Formula, System, Functional, Remark, "Absolute ²H quadrupole coupling constant C_Q, averaged over 32 sites [MHz]", min abs(C_Q) for ²H over 32 sites [MHz], Maximum magnitude of the ²H quadrupolar coupling constant C_Q over 32 sites [MHz], 1σ scatter of absolute ²H C_Q values over 32 sites [MHz], Size of the quadrupole coupling C_Q of ²H (mean over the 5 sites where it's bonded to 1 Ga) [MHz], Size of the quadrupole coupling C_Q of ²H (mean over the 11 sites where it's bonded to 1 In and 1 Zn) [MHz]
amorphous InGaZnO4 (cooled at 270 K/ps), H on metal at interstitial H (charge -1), r2SCAN, "such values missed their lab check, which had only other elements; a learned potential made the glass; some sites aren't minima in HSE06; some sites include a lasting rearrangement of the glass; most sites probably have a lower form", 0.066, 0.034, 0.093, 0.015, 0.076, 0.073